Simulation summary

According to LAK on r²SCAN geometries, an In atom (bonded to 6 O at 2.06 to 2.33 Å) (the higher in coupling of 2 such) in amorphous indium zinc oxide with an atomic In:Zn ratio of 2:1 (defect-free, quenched sample 6) (remark: such values missed their lab check, which had only other elements; a learned potential made the glass; the sign means little, as η is near 1) has a quadrupole coupling C_Q of ¹¹⁵In of -168 MHz.
At the r2SCAN level, an In atom (bonded to 5 O; 3.62 Å from the defect) at an O vacancy holding two H (charge 0; as two H on metals; the missing O was bonded to 2 In and 1 Ga; nearest metals Ga at 1.9 Å, In at 2.0 Å, In at 2.1 Å, In at 3.4 Å and In at 3.8 Å) in amorphous indium gallium oxide with an atomic In:Ga ratio of 2:1 (remark: such values missed their lab check, which had only other elements; a learned potential made the glass; the structure isn't a minimum in HSE06; includes a lasting rearrangement of the glass) shows a quadrupole coupling C_Q of ¹¹⁵In of 281 MHz and a field-gradient asymmetry η of 0.31.
According to LAK on r²SCAN geometries, an In atom (bonded to 5 O and 1 H; to 6 O without the defect; 2.04 Å from the defect) at an O vacancy holding one H (charge +1; as H on metal; the missing O was bonded to 4 In; nearest metals In at 2.1 Å, In at 2.2 Å, In at 2.6 Å, In at 2.6 Å and In at 3.7 Å) in In-Ga-Zn oxide (amorphous, 3:1:1 metal atomic ratio) (remark: such values missed their lab check, which had only other elements; a learned potential made the glass) has a quadrupole coupling C_Q of ¹¹⁵In of 153 MHz.
According to LAK on r²SCAN geometries, an In atom (neighbours O at 2.16, 2.21, 2.23, 2.25 and 2.32 Å; H at 1.80 Å; nearest metal Zn at 2.98 Å; 1.8 Å from the defect) at interstitial H (charge -1; as H on metal; nearest metals In at 1.8 Å, In at 2.7 Å, Zn at 2.9 Å, In at 2.9 Å and Zn at 3.5 Å) in amorphous indium zinc oxide with an atomic In:Zn ratio of 1:1 (remark: such values missed their lab check, which had only other elements; a learned potential made the glass; the structure isn't a minimum in HSE06; usually not the lowest form at this charge; the sign means little, as η is near 1) has a quadrupole coupling C_Q of ¹¹⁵In of 209 MHz and a field-gradient asymmetry η of 0.97.
At the LAK on r²SCAN geometries level, an In atom (bonded to 6 O; 3.81 Å from the defect) at an O vacancy (charge +2; the missing O was bonded to 2 In and 1 Zn; nearest metals Zn at 1.9 Å, In at 2.2 Å, In at 2.3 Å, In at 3.2 Å and In at 3.5 Å) in amorphous In-Ga-Zn oxide (In:Ga:Zn = 10:1:1) (remark: such values missed their lab check, which had only other elements; a learned potential made the glass) shows a quadrupole coupling C_Q of ¹¹⁵In of 197 MHz.
At the HSE06 on r²SCAN geometries level, an In atom (with a share of the trapped electrons; neighbours O at 2.22, 2.22, 2.25, 2.50 and 2.58 Å; nearest metal In at 2.86 Å; 1.9 Å from the defect) at an O vacancy (charge 0; the missing O was bonded to 2 In and 2 Zn; nearest metals In at 1.9 Å, In at 1.9 Å, Zn at 2.2 Å, Zn at 2.3 Å and Ga at 3.4 Å) in melt-quenched amorphous InGaZnO$_4$ (quench rate 3 K/ps) (remark: such values missed their lab check, which had only other elements; a learned potential made the glass; the sign means little, as η is near 1) shows a quadrupole coupling C_Q of ¹¹⁵In of -305 MHz and a field-gradient asymmetry η of 0.98.
According to LAK on r²SCAN geometries, an In atom (bonded to 4 O at 2.02 to 2.08 Å) in In-Ga-Zn oxide (amorphous, 2:3:1 metal atomic ratio) (defect-free, quenched sample 7) (remark: such values missed their lab check, which had only other elements; a learned potential made the glass; the sign means little, as η is near 1) has a quadrupole coupling C_Q of ¹¹⁵In of -113 MHz.
At the r2SCAN level, an In atom (with a share of the trapped electrons; neighbours O at 2.11, 2.32, 2.35, 2.39 and 2.44 Å; nearest metal In at 2.86 Å; 2.84 Å from the defect) at interstitial H (charge -1; as a hydroxyl; nearest metals Ga at 2.5 Å, Ga at 2.5 Å, Ga at 2.5 Å, Ga at 2.6 Å and In at 2.8 Å) in amorphous indium gallium oxide with an atomic In:Ga ratio of 1:2 (remark: such values missed their lab check, which had only other elements; a learned potential made the glass; metals trap two of the electrons, and in HSE06 such forms are almost never as stable as charge +1; includes a lasting rearrangement of the glass) shows a quadrupole coupling C_Q of ¹¹⁵In of -343 MHz and a field-gradient asymmetry η of 0.39.
At the r²SCAN with semicore states level, an In atom (bonded to 5 O at 2.01 to 2.24 Å) in amorphous indium gallium oxide with an atomic In:Ga ratio of 3:1 (defect-free, quenched sample 7) (remark: such values missed their lab check, which had only other elements; a learned potential made the glass; the sign means little, as η is near 1) shows a quadrupole coupling C_Q of ¹¹⁵In of 292 MHz.